Computed values

IrO₂H (Pnnm, orthorhombic)
functional: optB86b-vdW
magnetization M: 0.00 μB per atom

Ca2InTaO6 (P21/c)
functional: HSE06
magnetization M: 0.00 μB per atom

ramsdellite manganese dioxide (Pnma, orthorhombic)
functional: r²SCAN
magnetization M: 0.00 μB per atom

spinel cobalt rhodite
functional: r²SCAN
magnetization M: 0.00 μB per atom

UTa3 (Fm-3m)
functional: r²SCAN
magnetization M: 0.00 μB per atom

Si₂OBr₆ (P4₂nm, tetragonal)
functional: r²SCAN
magnetization M: 0.00 μB per atom

Ni₂EuSb₂ (I4/mmm, tetragonal)
functional: PBE
magnetization M: 0.00 μB per atom

AlNiNa₂O₄ (P1̄, triclinic)
functional: r2SCAN+U
magnetization M: 0.00 μB per atom

YHf4TaGa4 (Pm)
functional: r²SCAN
magnetization M: 0.14 μB per atom

MoLaN₃H₂ (P4mm, tetragonal)
functional: r²SCAN
remark: the magnetic order is undecided
magnetization M: 0.05 μB per atom

TlBi(SeO3)2 (P-3m1)
functional: r²SCAN
magnetization M: 0.00 μB per atom

NiMnO(PO4) (C2/c)
functional: HSE06
magnetization M: 0.25 μB per atom